DFT results

formula  symmetry  theory  result
ordered YTa0.5Nb0.5N2O  C2  GGA-PBEsol  low-frequency dielectric constant 144
Hf2ZrTi3N6  Cm  GGA-PBEsol  electronic density of states near the Fermi level (within about 0.4 eV) 0.378 states/eV per atom; G_VRH 172.5 GPa; Young's modulus E in the Hill approximation 427.5 GPa; Poisson's ratio (Hill) 0.239